Simulation summary

* SnTiTe4 (P2/m, monoclinic), 4 GPa: DFT-LDA DOS within ~0.2 eV of EF 0.561 states/eV per atom